formula; symmetry; case; experimental value; method; result
B3N2P; I-4m2; -; -; PET-OMAD-S (machine-learned potential); "isotropic shear modulus μ (Hill approximation) 233.6 GPa; polycrystalline Young's modulus (Hill) 539.3 GPa; c11 517.4 GPa; c12 74.07 GPa; c13 147.9 GPa; c33 583.3 GPa"
zinc-blende AlAs; F-43m; +1.5% uniaxial strain along [110]; unstrained AlAs (F-43m): shear modulus = 42.4 GPa, Young's modulus = 116 GPa, Poisson's ratio = 0.27; PBEsol; "isotropic shear modulus μ (Hill approximation) 39.45 GPa; polycrystalline Young's modulus (Hill) 99.65 GPa; energy relative to the unstrained structure 1.628 meV/atom; uniaxial normal stress (compression negative) 1.528 GPa; ν_VRH 0.263"